Simulation summary

Q: What does r2SCAN+rVV10 give for tris(tert-butoxy)(hydroxy)silane adsorbed on a full inhibitor layer of (dimethylamino)trimethylsilane (bound by SiMe3(NMe2) → SiC5H14N* + ½ H2; 1.9 per nm²), less one molecule per cell, on clean (0001) surface of ruthenium (1.57 nm² supercell)?
A: The shortest distance from the molecule's H to the surface's Ru is 2.71 Å, the height of the precursor's Si above the undisturbed layer's top heavy atom is -0.2 Å and the net Bader charge of the adsorbed molecule is -0.15 e.